Simulation summary

compound	case	theory	remark	log10 of the uptake rate on Co(0001) over that on SiO2 (150 °C)	log10 of the uptake rate on Co(0001) over that on SiO2 (250 °C)
bare Co(0001) as against amorphous SiO2 with 4.1 × 10¹⁴ OH/cm²	initial uptake of bis(cyclopentadienyl)cobalt after the inhibitor (dimethylamino)trimethylsilane (100 Pa; a layer with a one-molecule gap in each cell wherever it stays), P_prec = 10 Pa	transition-state theory on optB88-vdW//r²SCAN+rVV10 (no better than guessing on published processes)	r2SCAN+rVV10 missed its lab check on sticking probabilities; first steps on ideal surfaces, not a film's selectivity; one patch of a glass that a learned potential made; the slab has a lower form; this approach missed its lab check on selectivity; uptake on Co(0001) may be too high; uptake on SiO2 may be too high	12.8	11.4